SrAs2O6 in P63/mcm, (10-13) surface
functional: DFT (r2SCAN)
surface energy σ: 0.86 J/m^2

orthorhombic Sc$_2$Se$_4$Zn in Pnma, orthorhombic, (111) face
functional: DFT (r2SCAN)
surface energy σ: 0.59 J/m^2

monoclinic Al$_3$W in C2/m, monoclinic, (31$\bar{5}$) face
functional: DFT (r2SCAN)
surface energy σ: 1.72 J/m^2

pyrite-type As$_2$Pd, (201) face
functional: DFT (r2SCAN)
surface energy σ: 1.09 J/m^2

triclinic Li$_4$O$_5$Te in P$\bar{1}$, triclinic, (11$\bar{1}$) face
functional: DFT (r2SCAN)
surface energy σ: 0.78 J/m^2

monoclinic ordered In$_{0.875}$Ga$_{0.125}$S in Pm, monoclinic, (10$\bar{1}$) face
functional: r2SCAN+rVV10
remark: perhaps lowered by a distortion
surface energy σ: 0.64 J/m^2

Rh3Zn4 in R-3, (02-21) surface
functional: DFT (r2SCAN)
surface energy σ: 1.85 J/m^2

trigonal Nd$_{14}$O$_{20}$Se in P$\bar{3}$, trigonal, (0001) face
functional: r2SCAN+U
surface energy σ: 0.93 J/m^2

cubic Ca$_3$Dy$_2$Ge$_3$O$_{12}$ in Ia$\bar{3}$d, cubic, (110) face
functional: DFT (r2SCAN)
surface energy σ: 1.67 J/m^2

orthorhombic HfO$_{10}$Sn$_4$ in Cmmm, orthorhombic, (110) face
functional: DFT (r2SCAN)
surface energy σ: 1.52 J/m^2

orthorhombic AsS$_3$Tl in Immm, orthorhombic, (010) face
functional: r2SCAN+rVV10
surface energy σ: 0.23 J/m^2

monoclinic Cu$_2$S$_4$ScY in Pm, monoclinic, (100) face
functional: DFT (r2SCAN)
remark: may be polar
surface energy σ: 0.53 J/m^2

Ni2In2Ga in P-3m1, (01-12) surface, no spin
functional: DFT (r2SCAN)
surface energy σ: 1.17 J/m^2

triclinic BaHf$_{15}$O$_{31}$ in P1, triclinic, (10$\bar{1}$) face
functional: DFT (r2SCAN)
surface energy σ: 1.18 J/m^2

Ni2ZnSi3 in R3m, (01-15) surface, no spin
functional: DFT (r2SCAN)
surface energy σ: 1.53 J/m^2

orthorhombic NiRh$_2$ in Immm, orthorhombic, (001) face
functional: DFT (r2SCAN)
surface energy σ: 2.35 J/m^2

orthorhombic AgAu$_3$Pt$_2$ in Cmcm, orthorhombic, (130) face
functional: r2SCAN+rVV10
surface energy σ: 1.51 J/m^2

monoclinic Nb$_6$O in C2/m, monoclinic, (101) face
functional: DFT (r2SCAN)
surface energy σ: 2.51 J/m^2

Tm3CuGeS7 in P63, (11-22) surface
functional: DFT (r2SCAN)
remark: may be polar
surface energy σ: 0.75 J/m^2

hexagonal CaN$_2$W in P6$_3$/mmc, hexagonal, (10$\bar{1}$1) face
functional: r2SCAN+rVV10
surface energy σ: 2.60 J/m^2

tetragonal Cu$_2$I$_4$Mg in I$\bar{4}$2m, tetragonal, (101) face
functional: r2SCAN+rVV10
surface energy σ: 0.22 J/m^2

tetragonal AlRe$_4$Ta$_3$ in I4/mmm, tetragonal, (211) face
functional: DFT-PBEsol
surface energy σ: 3.59 J/m^2

triclinic Br$_{18}$Cs$_6$InPb$_5$ in P$\bar{1}$, triclinic, (11$\bar{1}$) face
functional: r2SCAN+rVV10
remark: perhaps lowered by a distortion
surface energy σ: 0.22 J/m^2

orthorhombic BaN$_6$Zr$_4$ in Cmcm, orthorhombic, (001) face
functional: DFT (r2SCAN)
surface energy σ: 1.33 J/m^2

monoclinic FO$_6$TlW$_2$ in C2, monoclinic, (001) face
functional: r2SCAN+rVV10
surface energy σ: 0.25 J/m^2

monoclinic Cl$_{32}$Cs$_{15}$I$_{16}$LiPd$_8$ in Cm, monoclinic, (010) face
functional: DFT (r2SCAN)
remark: perhaps lowered by a distortion
surface energy σ: 0.31 J/m^2

CoNi3P8 in R-3, (02-21) surface, no spin
functional: DFT (r2SCAN)
surface energy σ: 1.28 J/m^2

tetragonal Ca$_4$Mg$_5$O$_{24}$V$_6$ in I4$_1$22, tetragonal, (101) face
functional: DFT (r2SCAN)
surface energy σ: 1.02 J/m^2

tetragonal CdN$_6$Sn$_3$Zn$_2$ in I$\bar{4}$, tetragonal, (116) face
functional: r2SCAN+rVV10
remark: may be polar
surface energy σ: 2.11 J/m^2

orthorhombic O$_4$RbRe in Pbcn, orthorhombic, (001) face
functional: r2SCAN+rVV10
surface energy σ: 0.23 J/m^2

orthorhombic ordered Hf$_{1.5}$Zr$_{0.5}$O$_3$ in Cmm2, orthorhombic, (021) face
functional: DFT (r2SCAN)
surface energy σ: 1.64 J/m^2

rhombohedral GaNaP$_2$Sn in R3m, rhombohedral, (0001) face
functional: r2SCAN+rVV10
remark: may be polar
surface energy σ: 0.60 J/m^2